[DFT (r2SCAN)] GdRhTe (space group F-43m, #216): shear modulus of elasticity = 46 GPa, Young's modulus of elasticity = 120 GPa
[DFT (r2SCAN)] Nb3Sb (space group Pm-3n, #223): shear modulus of elasticity = 87 GPa, Young's modulus of elasticity = 225 GPa